1. SnGe9Si2 (space group No. 115), neutral Sn-site vacancy (V_Sn), 48-atom simulation cell, with respect to the elemental phases: r²SCAN (remark: doubtful) E_form 2.09 eV
2. Ni2AgIn2, (0001) film, about 10 Å thick (on the ordered crystal's own axes), with Pd for the outermost In: HSEsol+SOC electronic density of states near the Fermi level (within about 0.2 eV) 0.322 states/eV per atom
3. Pd7Fe (space group No. 225), neutral Fe antisite on the Pd site (Fe_Pd) (next to 12 Pd), periodic cell with 32 atoms: HSE12s electronic density of states near the Fermi level (within about 0.4 eV) 0.392 states/eV per atom, spin polarisation of the electronic states near the Fermi level -47.99 %, total magnetization of the cell 27.47 μB, highest spin magnetic moment among all atomic sites 4.001 μB
4. La2Mg6Si3 (space group No. 157): HSE electronic density of states near the Fermi level (within about 0.4 eV) 0.148 states/eV per atom